1. Hf₄RhIn in P4/mmm, -2.4% (001) biaxial strain: DFT-PBEsol density of states within about 0.2 eV of the Fermi energy 0.757 states/eV per atom, strain energy E_s 8.552 meV atom⁻¹, mean in-plane normal stress in the tension-positive convention -2.510 GPa
2. Ti4MoWC4 in Pm: DFT-r2SCAN density of states within about 0.2 eV of the Fermi energy 0.273 states/eV per atom
3. ZrAuZn4 in P6/mmm: DFT-PBEsol density of states within about 0.2 eV of the Fermi energy 0.398 states/eV per atom, Voigt–Reuss–Hill shear modulus 51.61 GPa, Young's modulus (Voigt–Reuss–Hill average) 135.8 GPa, elastic stiffness c11 216.6 GPa, elastic stiffness c12 82.06 GPa, elastic stiffness c13 77.49 GPa
4. VAu₂ in Immm: DFT-r2SCAN (remark: not the ground state; doubtful: it relaxed to a cell whose proportions differ from the given one's by over 8%) density of states within about 0.2 eV of the Fermi energy 0.647 states/eV per atom, average Fermi velocity 3.484 10⁵ m/s, spin polarisation of the electronic states near the Fermi level 53.90 %, Voigt–Reuss–Hill shear modulus 38.54 GPa, Young's modulus (Voigt–Reuss–Hill average) 105.9 GPa, maximum local spin moment 2.109 μB
5. HfSn2Se6 in C2/m: vdW-DF2 density of states within about 0.2 eV of the Fermi energy 0.253 states/eV per atom
6. AgAuIn₄ in P4/mmm, with the lattice vectors of NiAuIn₄: OFR2 density of states within about 0.2 eV of the Fermi energy 0.317 states/eV per atom
7. ZrVBi in I4/mmm: MGGAC density of states within about 0.2 eV of the Fermi energy 0.484 states/eV per atom, spin polarisation of the electronic states near the Fermi level -43.60 %, maximum local spin moment 0.979 μB
8. L12 CrNi3 in Pm-3m, +2% uniaxial strain along [001], other dimensions held: AM05 density of states within about 0.2 eV of the Fermi energy 1.169 states/eV per atom, average Fermi velocity 2.020 10⁵ m/s, spin polarisation of the electronic states near the Fermi level 81.15 %, maximum local spin moment 2.099 μB, strain energy E_s 4.148 meV atom⁻¹, applied uniaxial stress (σ > 0 for tension) 6.200 GPa